We ran PBEsol on Zn5S4Te (I-4) and found that its elastic stiffness constant C13 is 57.98 GPa, its elastic stiffness constant C33 is 97.70 GPa, its elastic stiffness constant C44 is 44.07 GPa, its Poisson's ratio (Hill) is 0.305, its speed of sound (longitudinal, polycrystalline) is 4.941 km/s and its aggregate shear-wave velocity VS is 2.619 km/s.

We ran r2SCAN on a (100) film of CaPd2InGa (thickness ≈ 9 Å, indices referred to the ordered cell) and found that its calculated electronic band gap is 0.00 eV.

We ran r²SCAN+D3(BJ) on I substituting for Se (I_{Se}) (site 2 of 8) in ordered PtSe1.6Te0.4 (P3m1, no. 156) (sublattice concentration 1/32) and found that its density of electronic states g(E) within roughly 0.4 eV on either side of the Fermi level is 0.325 states/eV per atom.

When In6Ga2Bi(100) surface (C2/m, no. 12) (9.6 Å thick) is calculated with WC (remark: doubtful: it includes the strain energy of another functional's geometry), the E_surf is 0.50 J/m^2.

When Ir5Al (Cmmm, no. 65) is calculated with PBEsol, the density of electronic states g(E) within roughly 0.4 eV on either side of the Fermi level is 0.851 states/eV per atom.

When YHOSe(100) surface (P2_1/m, no. 11) (20.6 Å thick) is calculated with SevenNet-l3i5+D3(BJ) (machine-learned potential), the E_surf is 0.63 J/m^2.

When a neutral As-on-Sn antisite in K2PbSnAs2 (P3m1) (24-atom cell) is calculated with MS-B86bl (remark: doubtful: the moment doesn't fit the electron count, so bands are partly filled on this k-mesh), the net spin magnetisation per cell is 0.556 Bohr magnetons and the maximum spin magnetic moment on a single atom is 0.085 Bohr magnetons.

We ran WC on a neutral Cr-on-Ti antisite defect (Cr_{Ti}) in AgCrTiS4 (P2/m, no. 10) (28-atom supercell, referenced to the pure elements) (remark: doubtful: it includes the strain energy of another functional's geometry) and found that its energy of formation is 2.38 eV.

When Se substituting for As (Se_{As}) in ordered In0.25Al0.75As0.25Sb0.75 (P1, no. 1) (sublattice concentration 1/4) is calculated with revTPSS (remark: doubtful: it includes the strain energy of another functional's geometry), the substitution energy E_sub is 0.30 eV.

When RbLiPdF6(11-20) surface (P312, no. 149) (7.9 Å thick) is calculated with HSE06, the E_surf is 0.86 J/m^2.

We ran rev-vdW-DF2 on WReO6 (Amm2, no. 38) and found that its formation energy per atom is -1.88 eV/atom.

We ran r2SCAN on Y3Co (Pnma, no. 62) and found that its formation energy per atom is -0.06 eV/atom.

We ran r2SCAN on BaMgAsH (P4/nmm) and found that its volume is 23.2 Å3/atom.

We ran MACE-MPA-0 (machine-learned potential) on Hf substituting for Nb (Hf_{Nb}) in Nb2PdSi2 (P4/mbm, no. 127) (sublattice concentration 1/12) and found that its substitution energy E_sub is -0.50 eV.

We ran LDA on Ti2F3Br3 (Amm2, no. 38) (remark: doubtful: it includes the strain energy of another functional's geometry) and found that its formation energy per atom is -2.41 eV/atom.

When Zn substituting for Al (Zn_{Al}) in Ca3Al2Si2 (C2/m, no. 12) (sublattice concentration 1/10) is calculated with r2SCAN, the a-axis length is 6.098 Å, the unit cell dimension b is 18.43 Å, the unit-cell parameter c is 4.090 Å, the average nearest-neighbor distance at the 3-coordinate dopant site is 2.455 Å and the ΔV_atom/V_atom is -0.431 %.

When AgGa3Al (P6_3mc, no. 186) is calculated with HSE06, the calculated electronic band gap is 0.00 eV.

We ran r²SCAN+rVV10 on Ni substituting for Pt (Ni_{Pt}) in BaPtCu (P-6m2, no. 187) (sublattice concentration 1/8) and found that its substitution energy E_sub is 1.83 eV.

We ran SCAN+rVV10 on As substituting for P (site 1 of 8) in Ga3Al3B2P8 (R3m) (1 in 24) and found that its calculated widest DOS gap near the Fermi level EF is 1.039 eV and its calculated energy gap between occupied and unoccupied states is 1.039 eV.

We ran r²SCAN+rVV10 on N substituting for S (next to 1 Be and 3 Zn) in BeCdZn2S4 (R3m) (1 in 16) (remark: doubtful: it includes the strain energy of another functional's geometry) and found that its substitution energy E_sub is 2.82 eV.

When ordered Hf0.25Zr0.75TaNb (Cm, no. 8) is calculated with r2SCAN, the average distance d_avg from Hf to the 14 nearest atoms is 3.108 Å and the average distance d_avg from Zr to the 14 nearest atoms is 3.122 Å.

When Pd substituting for Rh (8-fold site) in ScRh4Ga3 (R-3m) (1 in 16) is calculated with LDA, the density of electronic states g(E) within roughly 0.4 eV on either side of the Fermi level is 0.390 states/eV per atom.

When a neutral Cu interstitial in La3MoO6 (R-3) (40-atom cell) is calculated with r2SCAN (remark: not the ground state; doubtful), the calculated widest DOS gap near the Fermi level EF is 0.528 eV.

When the (010) surface of Pb3SnSe2Te2 (Cm) (4.4 Å film) is calculated with PET-OMat-S (machine-learned potential), the E_surf is 0.16 J/m^2.